Cadmium in an interstitial position in MgHgSeS (space group R3m) was studied in a hydrogen-like model (on r2SCAN+rVV10's band mass) (remark: a hydrogen-like estimate), where its donor depth below Ec equals 0.01 eV and its ionisation energy of the defect's deepest level with respect to the closer band edge equals 0.04 eV.
Within a hydrogen-like model (on r2SCAN's band mass), Sb on Ti's site in Ruddlesden-Popper Sr2TiO4 (space group I4/mmm) (remark: a hydrogen-like estimate) is found to have a donor depth below Ec of 0.00 eV and an ionisation energy of the defect's deepest level with respect to the closer band edge of 0.00 eV.
Nitrogen in an interstitial position in Sc₂O₃ (space group R3̄c) was studied in r2SCAN, against HSE06's band edges, where its donor depth below Ec equals 3.83 eV, its acceptor ionization energy equals 2.70 eV and its ionisation energy of the defect's deepest level with respect to the closer band edge equals 2.70 eV.
A scandium-for-tin substitution in SnS₂ (space group Fd3̄m) was studied in r2SCAN, against HSE06's band edges, where its donor depth below Ec equals 1.24 eV, its acceptor ionization energy equals 0.83 eV, its ionisation energy of the defect's deepest level with respect to the closer band edge equals 0.83 eV, its defect luminescence band maximum equals 0.83 eV and its defect capture barrier Eb (classical) equals 0.28 eV.
Na on Mg's site in MgGeSb2 (space group I-42d) was studied in r2SCAN+rVV10, against HSE06's band edges, where its donor depth below Ec equals 0.96 eV, its acceptor ionization energy equals 0.04 eV and its ionisation energy of the defect's deepest level with respect to the closer band edge equals 0.04 eV.
Within r2SCAN, against HSE06's band edges, a chromium-for-gallium substitution in hexagonal Ga₂S₃ is found to have a donor depth below Ec of 2.48 eV, an acceptor ionization energy of 1.83 eV and an ionisation energy of the defect's deepest level with respect to the closer band edge of 1.10 eV.
Within r2SCAN, against HSE06's band edges, copper in an interstitial position in Y₃InO₆ (space group R3̄) is found to have a donor depth below Ec of 1.02 eV, an acceptor ionization energy of 4.39 eV and an ionisation energy of the defect's deepest level with respect to the closer band edge of 1.62 eV.
Within a hydrogen-like model (on r2SCAN's band mass), aluminum in an interstitial position in Ag₂CuPSe₄ (space group I4̄) (remark: a hydrogen-like estimate) is found to have a donor depth below Ec of 0.01 eV.
Within a hydrogen-like model (on r2SCAN's band mass), sodium in an interstitial position in InGa₂AlO₆ (space group C2/c) (remark: a hydrogen-like estimate) is found to have a donor depth below Ec of 0.04 eV and an ionisation energy of the defect's deepest level with respect to the closer band edge of 0.04 eV.
Within r2SCAN, against HSE06's band edges, interstitial Na in BaSn3O4 (space group P-62c) is found to have a donor depth below Ec of 0.27 eV, an acceptor ionization energy of 2.30 eV and an ionisation energy of the defect's deepest level with respect to the closer band edge of 0.27 eV.
Interstitial Zn in orthorhombic Y2TiO5 (space group Pnma) was studied in r2SCAN, against HSE06's band edges, where its donor depth below Ec equals 1.66 eV, its acceptor ionization energy equals 4.56 eV and its ionisation energy of the defect's deepest level with respect to the closer band edge equals 1.66 eV.
Within r2SCAN, against HSE06's band edges, interstitial F in Ca3MgO4 (space group Cmmm) is found to have a donor depth below Ec of 3.42 eV, an acceptor ionization energy of 2.19 eV and an ionisation energy of the defect's deepest level with respect to the closer band edge of 2.19 eV.
Within r2SCAN, against HSE06's band edges, a bismuth-for-hafnium substitution in Sr₂HfO₄ (space group P4₂/ncm) is found to have a donor depth below Ec of 2.58 eV, an acceptor ionization energy of 2.85 eV and an ionisation energy of the defect's deepest level with respect to the closer band edge of 2.58 eV.
Within r2SCAN, against HSE06's band edges, Fe on Al's site in GaAl3N4 (space group Pm) is found to have a donor depth below Ec of 4.09 eV, an acceptor ionization energy of 3.57 eV and an ionisation energy of the defect's deepest level with respect to the closer band edge of 1.36 eV.
Au on Pb's site in β-PbO (space group Pbcm) was studied in r2SCAN+rVV10, against HSE06's band edges, where its donor depth below Ec equals 1.59 eV, its acceptor ionization energy equals 1.37 eV, its ionisation energy of the defect's deepest level with respect to the closer band edge equals 1.37 eV, its defect luminescence band maximum equals 0.52 eV and its defect capture barrier Eb (classical) equals 0.06 eV.
Within a hydrogen-like model (on r2SCAN's band mass), lithium in an interstitial position in Sn₂GeSi (space group I4̄2d) (remark: a hydrogen-like estimate) is found to have a donor depth below Ec of 0.00 eV and an ionisation energy of the defect's deepest level with respect to the closer band edge of 0.00 eV.
Within r2SCAN, against HSE06's band edges, interstitial Fe in Ba2Si5N8 (space group Pmn21) is found to have a donor depth below Ec of 1.56 eV and an ionisation energy of the defect's deepest level with respect to the closer band edge of 1.56 eV.
Within r2SCAN+rVV10, against HSE06's band edges, a germanium-for-antimony substitution in SbS₂ (space group C2/m) is found to have a donor depth below Ec of 1.47 eV, an acceptor ionization energy of 0.25 eV and an ionisation energy of the defect's deepest level with respect to the closer band edge of 0.25 eV.
Within r2SCAN+rVV10, against HSE06's band edges, hydrogen in an interstitial position in LiCaSb (space group F4̄3m) is found to have a donor depth below Ec of 1.03 eV, an acceptor ionization energy of 0.22 eV, an ionisation energy of the defect's deepest level with respect to the closer band edge of 0.22 eV and a defect formation energy of interstitial hydrogen in the +1 charge state for EF at the top of the valence band of 1.52 eV.
V on Si's site in CdI2-type SiS2 (space group P-3m1) was studied in r2SCAN+rVV10, against HSE06's band edges, where its donor depth below Ec equals 1.67 eV, its acceptor ionization energy equals 1.08 eV and its ionisation energy of the defect's deepest level with respect to the closer band edge equals 1.08 eV.
Interstitial Mg in Cu2Al2TeS3 (space group C2) was studied in r2SCAN, against HSE06's band edges, where its donor depth below Ec equals 0.95 eV and its ionisation energy of the defect's deepest level with respect to the closer band edge equals 1.15 eV.
Within a hydrogen-like model (on r2SCAN's band mass), interstitial Ag in In3GaO6 (space group Ia-3) (remark: a hydrogen-like estimate) is found to have a donor depth below Ec of 0.02 eV.
Iron in an interstitial position in Bi₁₀Mo₃O₂₄ (space group C2) was studied in r2SCAN, against HSE06's band edges, where its donor depth below Ec equals 0.79 eV and its ionisation energy of the defect's deepest level with respect to the closer band edge equals 1.67 eV.
Within r2SCAN+rVV10, against HSE06's band edges, a chlorine-for-selenium substitution in orthorhombic SiSe₂ is found to have a donor depth below Ec of 1.26 eV, an acceptor ionization energy of 1.96 eV and an ionisation energy of the defect's deepest level with respect to the closer band edge of 1.26 eV.